Q: What does DFT-r2SCAN give for Ra2BaIrO6 (C2/m)?
A: The largest site-resolved magnetic moment is 1.19 μ_B, the volume magnetization μ_0M is 0.00 T and the energy by which FM order is favored over the best competing order is -37 meV per magnetic atom.

Task: estimate the DFT-r2SCAN result for SrMn2Ge (Cmcm, no. 63).
Answer: largest site-resolved magnetic moment 3.91 μ_B, volume magnetization μ_0M 0.00 T and abs((N_↑ − N_↓)/(N_↑ + N_↓)) at E_F 0.00 %

Task: estimate the DFT-r2SCAN result for FeNi2Ge3 (Pnma, no. 62).
Answer: largest site-resolved magnetic moment 1.93 μ_B, volume magnetization μ_0M 0.00 T, abs((N_↑ − N_↓)/(N_↑ + N_↓)) at E_F 0.00 % and energy by which FM order is favored over the best competing order -32 meV per magnetic atom

Q: What does DFT-r2SCAN give for Cu2FeAlS4 (I-42m, no. 121)?
A: The largest site-resolved magnetic moment is 3.52 μ_B, the volume magnetization μ_0M is 0.00 T and the energy by which FM order is favored over the best competing order is -55 meV per magnetic atom.

Task: estimate the DFT-r2SCAN result for Nb2V4O9 (Cc, no. 9) (remark: the magnetic order is undecided).
Answer: largest site-resolved magnetic moment 1.82 μ_B, volume magnetization μ_0M 0.00 T and energy by which FM order is favored over the best competing order -234 meV per magnetic atom

Q: What does DFT-r2SCAN give for Li8RhS6 (R-3, no. 148)?
A: The largest site-resolved magnetic moment is 0.35 μ_B, the volume magnetization μ_0M is 0.05 T, the abs((N_↑ − N_↓)/(N_↑ + N_↓)) at E_F is 71 % and the energy by which FM order is favored over the best competing order is 24 meV per magnetic atom.

Q: What does DFT-r2SCAN give for SrSc3As3 (P4/mmm) (remark: the magnetic order is undecided)?
A: The largest site-resolved magnetic moment is 0.08 μ_B, the volume magnetization μ_0M is 0.01 T and the abs((N_↑ − N_↓)/(N_↑ + N_↓)) at E_F is 28 %.

Q: What does r2SCAN+U give for Cu2ZnNiO5 (Pna21, no. 33)?
A: The largest site-resolved magnetic moment is 1.64 μ_B, the volume magnetization μ_0M is 0.00 T and the energy by which FM order is favored over the best competing order is -5 meV per magnetic atom.

Task: estimate the DFT-r2SCAN result for Y2Ti2Si3 (Pnma).
Answer: largest site-resolved magnetic moment 1.12 μ_B, volume magnetization μ_0M 0.00 T, abs((N_↑ − N_↓)/(N_↑ + N_↓)) at E_F 0.00 % and energy by which FM order is favored over the best competing order -29 meV per magnetic atom

Task: estimate the r2SCAN+rVV10 result for Th5CdGe4 (R3m, no. 160) (remark: the magnetic order is undecided).
Answer: largest site-resolved magnetic moment 0.06 μ_B, volume magnetization μ_0M 0.02 T and abs((N_↑ − N_↓)/(N_↑ + N_↓)) at E_F 43 %

Task: estimate the DFT-HSE06 result for Cs2Ba4Fe4Sn3O17 (R32).
Answer: largest site-resolved magnetic moment 3.70 μ_B, volume magnetization μ_0M 0.00 T and energy by which FM order is favored over the best competing order -228 meV per magnetic atom

Task: estimate the r2SCAN+U result for MnInF3 (Pm-3m, no. 221).
Answer: largest site-resolved magnetic moment 4.25 μ_B, volume magnetization μ_0M 0.00 T and energy by which FM order is favored over the best competing order -26 meV per magnetic atom

Task: estimate the r2SCANh result for Cu3BeO4 (P42/mmc, no. 131).
Answer: largest site-resolved magnetic moment 0.67 μ_B, volume magnetization μ_0M 0.00 T and energy by which FM order is favored over the best competing order -12 meV per magnetic atom

Task: estimate the DFT-r2SCAN result for MnTi2N2 (P4/nmm, no. 129).
Answer: largest site-resolved magnetic moment 2.67 μ_B, volume magnetization μ_0M 0.00 T, abs((N_↑ − N_↓)/(N_↑ + N_↓)) at E_F 0.00 % and energy by which FM order is favored over the best competing order -128 meV per magnetic atom

Task: estimate the r2SCAN+rVV10 result for Sn2IrO6 (Pmn21) (remark: the magnetic order is undecided).
Answer: largest site-resolved magnetic moment 0.26 μ_B, volume magnetization μ_0M 0.02 T, abs((N_↑ − N_↓)/(N_↑ + N_↓)) at E_F 0.00 % and energy by which FM order is favored over the best competing order -1 meV per magnetic atom

Q: What does DFT-r2SCAN give for CrNi2Ga2 (P4/nmm, no. 129)?
A: The largest site-resolved magnetic moment is 2.80 μ_B, the volume magnetization μ_0M is 0.00 T, the abs((N_↑ − N_↓)/(N_↑ + N_↓)) at E_F is 0.00 % and the energy by which FM order is favored over the best competing order is -287 meV per magnetic atom.

Q: What does DFT-r2SCAN give for Y7Ge (P21/c) (remark: the magnetic order is undecided)?
A: The largest site-resolved magnetic moment is 0.42 μ_B, the volume magnetization μ_0M is 0.18 T, the abs((N_↑ − N_↓)/(N_↑ + N_↓)) at E_F is 1 % and the energy by which FM order is favored over the best competing order is 1 meV per magnetic atom.

Q: What does r2SCAN+U give for Fe4Mo3O14 (I-42m, no. 121)?
A: The largest site-resolved magnetic moment is 3.93 μ_B, the volume magnetization μ_0M is 0.00 T and the energy by which FM order is favored over the best competing order is -158 meV per magnetic atom.

Task: estimate the r2SCAN+rVV10 result for FeIn2Se3S (P41, no. 76).
Answer: largest site-resolved magnetic moment 3.40 μ_B, volume magnetization μ_0M 0.00 T and energy by which FM order is favored over the best competing order -33 meV per magnetic atom

Q: What does r2SCAN+U give for NiSiB2O6 (C2/c, no. 15)?
A: The largest site-resolved magnetic moment is 1.69 μ_B, the volume magnetization μ_0M is 0.00 T and the energy by which FM order is favored over the best competing order is -1 meV per magnetic atom.

Q: What does DFT-r2SCAN give for Ba2MnAlN3 (P-1, no. 2)?
A: The largest site-resolved magnetic moment is 3.64 μ_B, the volume magnetization μ_0M is 0.00 T and the energy by which FM order is favored over the best competing order is -242 meV per magnetic atom.

Task: estimate the r2SCAN+rVV10 result for Fe2Ni2PdAs4 (P21/m).
Answer: largest site-resolved magnetic moment 2.37 μ_B, volume magnetization μ_0M 0.00 T, abs((N_↑ − N_↓)/(N_↑ + N_↓)) at E_F 0.00 % and energy by which FM order is favored over the best competing order -113 meV per magnetic atom

Q: What does r2SCAN+U give for NiCoRuO4 (Imma, no. 74)?
A: The largest site-resolved magnetic moment is 2.47 μ_B, the volume magnetization μ_0M is 0.46 T and the energy by which FM order is favored over the best competing order is -68 meV per magnetic atom.

Task: estimate the r2SCAN+rVV10 result for NbFeNiAs (Cmcm, no. 63) (remark: the magnetic order is undecided).
Answer: largest site-resolved magnetic moment 2.85 μ_B, volume magnetization μ_0M 0.00 T, abs((N_↑ − N_↓)/(N_↑ + N_↓)) at E_F 0.00 % and energy by which FM order is favored over the best competing order -2 meV per magnetic atom